{"formula": "amorphous SiO2 surface with 1.4 free OH/nm²", "case": "etch step (*O)3Si(OH) + HF(g) + H2O(g) → (*O)2SiF(OH) + *OH + H2O(g) (HF breaking the Si-O back bond, with H2O as the proton's relay), at the Si atom initially coordinated to four O atoms at 1.62, 1.63, 1.65 and 1.66 Å, breaking the 1.66 Å bond, 1.45 nm² supercell", "xc": "HSE06-D3(BJ)//r²SCAN+rVV10 with a ωB97M-V cluster correction", "remark": "r2SCAN+rVV10 missed its lab check on barriers; one patch of a glass that a learned potential made; one site of one small amorphous model; other bonds change too; the surface is metastable, as it has a lower form", "overall barrier height (greatest energy of any state above any preceding one, desorption steps included) [eV]": 0.60}
{"formula": "interstitial molecular O2 in amorphous gallium zinc oxide (Ga:Zn = 1:2)", "case": "site bordering a void, geometry at charge 0: spin-triplet O2, both O atoms without metal bonds", "xc": "DD-PBE0", "remark": "a learned potential made the glass; not checked against measurements, and a related check on crystals missed; one site in one model; includes a lasting rearrangement of the glass", "(0/-2) thermodynamic transition level below the conduction band edge [eV]": 1.19, "(-1/-2) thermodynamic transition level below the conduction band edge [eV]": 1.26}
{"formula": "SiH4 on the Si0.5Ge0.5(100) surface bearing OH on Si and H on Ge of every dimer in the alternate-side configuration", "case": "coverage 0.82 × 10¹⁴ cm⁻², molecular state", "xc": "RPA+rSE@PBEsol//r²SCAN+rVV10", "remark": "not checked against measurements; one random arrangement of the alloy", "adsorption energy (negative if bound) [eV]": -0.31}
{"formula": "I2* → 2 I* on Si-terminated tetragonal WSi2(112)", "xc": "harmonic transition-state theory on RPBE//rev-vdW-DF2", "remark": "the saddle is mainly another motion than the bond's breaking", "base-10 logarithm of the forward reaction rate constant in s⁻¹ at 200 °C": 11.4, "base-10 logarithm of the forward reaction rate constant in s⁻¹ at 300 °C": 11.5, "base-10 logarithm of the forward reaction rate constant in s⁻¹ at 400 °C": 11.6, "log10 k_b (s⁻¹ per site, unit coverages) at 300 °C": -5.3, "log₁₀ of the surface reaction probability per collision from the gas phase at 300 °C": 0.0}
{"formula": "amorphous In-Ga-Zn oxide (In:Ga:Zn = 4:2:3)", "case": "Zn atom (bonded to 4 O; 3.55 Å from the defect) at an O vacancy holding two H (charge 0; as two H on metals; the missing O was bonded to 2 In and 2 Ga; nearest metals Ga at 1.7 Å, Ga at 2.2 Å, In at 2.4 Å, In at 2.4 Å and Zn at 3.6 Å)", "xc": "r²SCAN", "remark": "such values missed their lab check; a learned potential made the glass", "⁶⁷Zn quadrupolar coupling constant C_Q [MHz]": -23.9, "asymmetry η_Q of the quadrupole coupling tensor": 0.32}
{"formula": "interstitial O at the asymmetric 35.4° grain boundary (1 -4 1)/(-11 -4 5) (Σ27) in bcc W", "case": "site ranked 46 of 88 from the most stable by a learned potential, 0.78 solute atoms per nm²", "xc": "RPBE", "remark": "not checked against measurements; it moved off that site as it relaxed", "segregation energy relative to the most stable bulk W site (negative = bound) [eV]": -2.06}
{"formula": "the reaction CCOH* → CCO* + H* on Cu(111)", "xc": "rev-vdW-DF2", "breaking O-H bond distance at the TS [Å]": 1.32, "magnitude of the imaginary frequency at the transition state in the rigid-slab approximation [cm⁻¹]": 1439, "net Bader charge of the adsorbate at the transition state [e]": -0.64, "E_ZPE(TS) − E_ZPE(IS) [eV]": -0.20}
{"formula": "the gas-phase dissociation Fe(CO)3(N2) → Fe(CO)3 + N2", "xc": "B2GP-PLYP-D3(BJ)//ωB97X-D3(BJ)", "remark": "not checked against measurements; spin-contaminated", "energy required to break the bond at T = 0 K [eV]": 0.36}
{"formula": "4H-SiC", "case": "Si interstitial (Si(i)), most favourable atomic arrangement for each defect charge", "xc": "HSE", "remark": "not checked against measurements", "Fermi level above E_V at which the stable charge state changes between +2 and 0, for a hydrostatic volume change of -1.5% [eV]": 2.372, "Fermi level above E_V at which the stable charge state changes between +2 and 0, for a hydrostatic volume change of +1.5% [eV]": 2.293, "(+2/0) charge transition level above the VBM at -2% biaxial strain in the (001) plane [eV]": 2.274, "(+2/0) charge transition level above the VBM at +2% biaxial strain in the (001) plane [eV]": 2.213, "defect level E(+2/0) − E_v in the most stable orientation, uniaxially stressed along [100] to -1% strain [eV]": 2.229, "defect level E(+2/0) − E_v in the most stable orientation, uniaxially stressed along [100] to +1% strain [eV]": 2.272}
{"formula": "dangling bond on an N atom bonded to two Si and one Al, near Si3N4/polar-Al0.25Ga0.75N interfaces", "case": "1.2 Å into the amorphous Si3N4 from interface 1, the metal face, (0001), of Al0.25Ga0.75N against Si3N4, total charge 0, reaction: N• + H2 → N-H + H", "xc": "LC-ωPBE", "remark": "one path at one site in one model; the released atom ends up bonded, not free; an end point may not be fully relaxed; the start is hardly a minimum; more than one step, with one saddle converged; no saddle lies above both ends; not checked against measurements", "forward barrier height [eV]": 0.00}
{"formula": "hydroxylated (-111) surface of monoclinic ZrO2, with 4.5 bridging OH groups per nm²", "case": "reaction Hf(MeCp)2Me2 → Hf(MeCp)2Me* + Me* (Hf(MeCp)2Me2 = dimethylbis(methylcyclopentadienyl)hafnium), A = 1.33 nm² per cell", "xc": "rev-vdW-DF2//r²SCAN+rVV10", "remark": "r2SCAN+rVV10 missed its lab check on barriers", "activation barrier relative to the adsorbed state [eV]": 0.64, "energy of the transition state with respect to the separated reactants [eV]": -0.28}
{"formula": "reaction Ti(N(CH3)2)2Cl* + AlH(CH3)2Cl* → Ti(N(CH3)2)2(CH3)Cl* + AlH(CH3)Cl* on Al-terminated Al3Ti(110)", "xc": "harmonic transition-state theory on optB88-vdW//rev-vdW-DF2", "remark": "the same calculation in rev-vdW-DF2 missed its lab check on barriers", "common logarithm of the rate constant of the forward reaction in s⁻¹ per site, at 200 °C and unit coverages": 1.8, "common logarithm of the rate constant of the forward reaction in s⁻¹ per site, at 300 °C and unit coverages": 3.4, "common logarithm of the rate constant of the forward reaction in s⁻¹ per site, at 400 °C and unit coverages": 4.6, "log10 k_b (s⁻¹ per site, unit coverages) at 300 °C": 5.6}
{"formula": "diamond cubic Si", "case": "Pt-N pair (Pt(Si)–N(Si)), charge 0, spin 1/2, about C1 symmetry, nucleus: N with 3 Si at 1.88 Å and 1 Pt at 2.48 Å, part of the defect, 2.48 Å from the atom with the most spin", "xc": "HSE", "remark": "this charge is never the stable one", "isotropic hyperfine parameter A_iso of ¹⁴N [MHz]": -0.38, "¹⁴N dipolar HFCC A_dip (A∥ = A_iso + 2A_dip) [MHz]": 0.93, "e²Qq/h (¹⁴N) [MHz]": -2.12, "asymmetry of the EFG tensor": 0.08, "Voronoi spin population of the atom [electrons]": 0.017, "p contribution to the site's PAW-sphere spin magnetisation [electrons]": 0.003}
{"formula": "third transition state in the aqueous cleavage of the Si-O bond of SiF3-OB(OH)3⁻ (a cluster model of borosilicate glass) by F⁻", "case": "3 further explicit waters, etchant at 1 mol/L, associative path; at this point: 2 H transfers", "xc": "ωB97M-V/SMD//B3LYP-D4", "remark": "continuum solvation is poor at so high a charge", "Si-O WBO (bond to leaving group)": 0.55, "partial charge on the central Si from IAO population analysis [e]": 1.95, "net atomic charge of the leaving O from IAO population analysis [e]": -0.88}
{"formula": "wurtzite AlN co-doped with Mg (4.17% of cation sites) and Sn (4.17% of cation sites)", "case": "zero pressure, one Al44Mg2Sn2N48 SQS", "xc": "HSE", "remark": "the same calculation in r2SCAN+rVV10 missed its lab check", "ε∞ (E ⊥ c)": 4.22, "out-of-plane optical dielectric constant (parallel to c)": 4.41}
{"formula": "gas-phase reaction MoCl5 + SiH3OSiOSiH3 → Mo(SiCl(OSiH3)2)Cl4", "case": "second reactant: a molecular model of a twofold Si, which is a silylene; surface modeled: silica", "xc": "ωB97X-D3(BJ)", "Mo–Cl bond distance (reacting bond, first reactant) [Å]": 2.28, "MBO(Mo–Cl) for the reacting bond in the first reactant": 1.13, "Hirshfeld partial charge on the Mo atom of the first reactant [e]": 0.65}
{"formula": "gas-phase dissociative ionization e⁻ + RuCpCl → RuCl⁺ + Cp + 2 e⁻", "xc": "PBE0-D3(BJ)//ωB97X-D3(BJ)", "remark": "not checked against measurements", "reaction threshold energy from thermochemistry at 0 K [eV]": 12.42}
{"formula": "gaseous Ru(C4H6)(CO)2", "case": "name: (butadiene)dicarbonylruthenium", "xc": "PBE0-D3(BJ)//ωB97X-D3(BJ)", "remark": "not checked against measurements", "vertical IP [eV]": 8.13, "IE_ad [eV]": 7.13, "EA (vertical) [eV]": 0.98, "electron affinity (adiabatic) [eV]": 1.31, "VDE (anion) [eV]": 1.58}
{"formula": "O at a Σ = 13 (510)[001] symmetric tilt GB in body-centred cubic Mo", "case": "0.76 nm² per solute atom", "xc": "r²SCAN", "remark": "only its sign was checked against measurements", "solute-induced change in the work of separation per solute atom in the Rice-Wang model, solute staying where cleavage leaves it (negative = embrittling) [eV]": -1.11, "solute-induced change in work of separation, without solute migration to a more stable surface site [J/m^2]": -0.23}
{"formula": "wurtzite Al0.67Sc0.33N with Zn on 8.33% of the cation sites and Ti on 8.33% of the cation sites", "case": "stress-free, one quasi-random Al24Sc16Ti4Zn4N48 cell, single domain", "xc": "DFT-LDA", "remark": "not checked against measurements", "e31 piezoelectric coefficient [C/m²]": -0.92, "e15 piezoelectric coefficient [C/m²]": -0.19, "piezoelectric modulus e31,f of a laterally clamped film [C/m²]": -5.93}
{"formula": "Bi-substituted 3C-SiC (F-43m, 1.56% of the Si sublattice, dopant concentration 7.6×10²⁰ cm⁻³)", "case": "regularly spaced neutral dopants, constrained to the pristine r2SCAN cell, no SO coupling", "xc": "LAK on r²SCAN geometries", "remark": "not checked against measurements", "electron Fermi energy referenced to the conduction band edge [eV]": 0.402}
{"formula": "bare amorphous InGaZnO4", "case": "Zn atom (bonded to 2 Cl, and to 2 O of the surface) of intact adsorbed ZnCl2, coverage 0.86 per nm²", "xc": "r²SCAN ΔSCF on r²SCAN+rVV10 geometries", "remark": "its lab check passed, but had no case like this; one small patch, and a learned potential made the glass", "ΔE_B(Zn 2p3/2) relative to the substrate line [eV]": 1.22, "initial-state component of the Zn 2p3/2 binding energy shift with respect to the substrate line [eV]": 1.04, "ΔBE_final(Zn 2p3/2) vs. substrate peak [eV]": 0.18}
{"formula": "gaseous SiFClI2⁻", "case": "doublet, anion of: chlorofluorodiiodosilane", "xc": "ωB97X-D3(BJ)", "zero-point energy [eV]": 0.154, "smallest harmonic wavenumber [cm⁻¹]": 56, "max. harmonic vib. freq. [cm⁻¹]": 821}
{"formula": "ZrIrSi", "sg": "Pnma", "case": "r2SCAN structure, axes b < a < c", "xc": "r²SCAN + spin-orbit coupling + Boltzmann transport with a constant mean free path", "remark": "the same calculation in r2SCAN missed its lab check; the mean Hall coefficient's sign depends on the scattering that is assumed", "ordinary Hall effect (OHE) coefficient in a weak a-axis magnetic field at 295 K (negative for electrons) [×10⁻¹⁰ m³/C]": -0.594, "ordinary Hall effect (OHE) coefficient in a weak b-axis magnetic field at 295 K (negative for electrons) [×10⁻¹⁰ m³/C]": 1.37, "R_H (ordinary, B → 0, B ∥ c, T = 295 K, negative if electron-like) [×10⁻¹⁰ m³/C]": -2.46, "direction-averaged ordinary low-field Hall coefficient R_H at 295 K (negative for electrons) [×10⁻¹⁰ m³/C]": -0.559}
{"formula": "NH adsorbate layer on the Si termination of hexagonal MoSi2(10-11)", "case": "in-plane cell area 1.07 nm²", "xc": "RPBE//rev-vdW-DF2", "remark": "not checked against measurements; the surface itself rearranges; lies above a mixture of thinner and denser layers in rev-vdW-DF2; may be far too high, as forms that rebuild the surface were set aside", "ΔE_f per adsorbate at 16.9 nm^-2 vs. NH3(g) and H2(g), mean [eV]": 0.31}
{"formula": "wurtzite GaN co-doped with Mg (25% of cation sites) and Sn (25% of cation sites)", "case": "zero pressure, one Ga24Mg12Sn12N48 SQS", "xc": "GGA-PBEsol", "remark": "the same calculation in r2SCAN+rVV10 missed its lab check; the gap is narrow, which makes responses unsure", "ε∞ (E ⊥ c)": 6.73, "out-of-plane optical dielectric constant (parallel to c)": 7.11}
{"formula": "amorphous In-Ga-Zn oxide (In:Ga:Zn = 4:1:1)", "case": "In atom (bonded to 5 O at 2.06 to 2.24 Å), defect-free, quenched sample 1", "xc": "LAK on r²SCAN geometries", "remark": "such values missed their lab check, which had only other elements; a learned potential made the glass", "C_Q (e²qQ/h) of ¹¹⁵In [MHz]": 277}
{"formula": "[Zr(C2H5O2)(OH)3(H2O)] dissolved in water", "case": "octahedral, singlet, ligand bound by 1 alcohol O and 1 alcohol OH, protonated at coordinated alcohol O; ligand, in any protonation state: ethylene glycol", "xc": "ωB97M-V/SMD//B3LYP-D4 with 12 explicit outer waters", "total IAO charge of the explicit outer hydration shell [e]": -0.04}
{"formula": "asymmetric 48.6° grain boundary (2 -5 0)/(-14 -1 8) (Σ87) in fcc Ir", "xc": "PBEsol + spin-orbit coupling + Landauer transport", "remark": "the same calculation in r2SCAN missed its lab check", "specific resistance [fΩ m²]": 0.648, "mean electron reflection probability [%]": 55.8, "ballistic Landauer conductance per unit area [×10¹⁵ S/m²]": 0.8614}
{"formula": "HfSiO4 on Si(001)", "case": "O atom (bonded to 1 Si at 1.61 Å and 1 Hf at 1.93 Å with an angle of 169°; 0.7 Å into the amorphous HfSiO4 from the interface) in a stack", "xc": "HSE06 ΔSCF", "remark": "atoms' shifts narrowly missed their lab check; one small model of the interface", "oxygen 1s binding energy minus its average over the interior of the amorphous HfSiO4 layer [eV]": -0.84}
{"formula": "interstitial H in amorphous In-Ga-Zn oxide (In:Ga:Zn = 2:1:3)", "case": "162-atom sample no. 2", "xc": "DD-PBE0 + transition-state theory with r²SCAN prefactors", "remark": "a learned potential made the glass; the activation energy is too high, to judge by measurements", "activation energy for defect diffusion (charge +1, 100–400 °C) [eV]": 1.14, "log10 of the Arrhenius prefactor of the diffusivity in cm²/s for charge +1 between 100 and 400 °C": -1.2}
{"formula": "an O vacancy with added 2 H near the interface of amorphous Al2O3 on amorphous InGaZn4O7", "case": "0.2 Å into the amorphous Al2O3 from interface 1", "xc": "HSE", "remark": "one site in one model; a nearby site is lower; a lower state of another sort isn't counted; a lower structure may be missing; its depth differs with its charge; not checked against measurements", "binding energy of 2 H atoms relative to separate interstitials 6.9 Å into amorphous InGaZn4O7 (positive if bound), Fermi level at the amorphous InGaZn4O7 conduction-band edge [eV]": -0.33}